Computed values

Crystal  Symmetry  Functional  Result
monoclinic FeY₂Si₂  #12  r2SCAN meta-GGA  mean Bader basin volume V_Bader of Y 16.2 Å^3; mean Bader basin volume V_Bader of Fe 16.5 Å^3; mean Bader basin volume V_Bader of Si 24.2 Å^3
monoclinic AuRbI₂Br₂  #14  r2SCAN+rVV10  mean Bader basin volume V_Bader of Rb 29.3 Å^3; mean Bader basin volume V_Bader of Au 23.5 Å^3; mean Bader basin volume V_Bader of I 44.1 Å^3; mean Bader basin volume V_Bader of Br 36.6 Å^3